YNbPd2Sn2 (I-42d) was studied in r²SCAN with spin-orbit coupling, where its valley splitting of the valence edge in r2SCAN equals 0.000 meV.
MgBeSe2 (I-42d) was studied in r²SCAN with spin-orbit coupling, where its valley splitting of the valence edge in r2SCAN equals 0.000 meV.
Within r²SCAN with spin-orbit coupling, half-Heusler SnNiTi is found to have a valley splitting of the valence edge in r2SCAN of 0.000 meV.
tetragonal HgTl$_{2}$GeTe$_{4}$ (I$\bar{4}$2m) was studied in r²SCAN with spin-orbit coupling, where its valley splitting of the valence edge in r2SCAN equals 0.000 meV.